{"formula": "FeCo2", "sg": "C2/m, monoclinic", "case": "(1 1 0) slab, 13.6 Å slab", "xc": "PET-OMat-S (machine-learned potential)", "surface energy per unit area [J/m2]": 2.47}
{"formula": "Hf2Nb3TiC6", "sg": "C2/m", "case": "(110) surface, 9.0 Å film", "xc": "rev-vdW-DF2", "remark": "doubtful: it includes the strain energy of another functional's geometry", "surface energy per unit area [J/m2]": 2.76}